- tetragonal ScV2Al4 (I4/mmm): DFT (r2SCAN) resistivity–mean free path product along the worst axis 49.8 ×10⁻¹⁶ Ω m²
- La3Ni4In7 (C2/m): DFT (r2SCAN) resistivity–mean free path product along the worst axis 34.9 ×10⁻¹⁶ Ω m²
- tetragonal HfNbAu (P4/nmm): DFT (r2SCAN) resistivity–mean free path product along the worst axis 18.7 ×10⁻¹⁶ Ω m²
- La2Ir5P3 (Ibam): DFT (r2SCAN) resistivity–mean free path product along the worst axis 34.9 ×10⁻¹⁶ Ω m²
- tetragonal ordered CaMg0.5Zn1.5Ag2 (P-4m2): DFT (r2SCAN) resistivity–mean free path product along the worst axis 13.1 ×10⁻¹⁶ Ω m²
- hexagonal Hf3PdAu2Al3 (P-62m): DFT (r2SCAN) resistivity–mean free path product along the worst axis 34.8 ×10⁻¹⁶ Ω m²
- trigonal Hf2NbC3 (P-3m1): DFT (r2SCAN) resistivity–mean free path product along the worst axis 15.3 ×10⁻¹⁶ Ω m²
- orthorhombic Ag4AuZn8 (Pmm2): DFT (r2SCAN) resistivity–mean free path product along the worst axis 18.2 ×10⁻¹⁶ Ω m²
- monoclinic BaCuZn (C2/m): DFT (r2SCAN) resistivity–mean free path product along the worst axis 37.5 ×10⁻¹⁶ Ω m²
- TaMn2Pt (P4/mmm): DFT (r2SCAN) resistivity–mean free path product along the worst axis 19.3 ×10⁻¹⁶ Ω m², spin polarization of the current -54 %
- tetragonal Hf4IrBi2 (I4/mcm): DFT (r2SCAN) resistivity–mean free path product along the worst axis 99.5 ×10⁻¹⁶ Ω m²
- tetragonal WPt5Cu2 (I4/mmm): DFT (r2SCAN) resistivity–mean free path product along the worst axis 12.9 ×10⁻¹⁶ Ω m²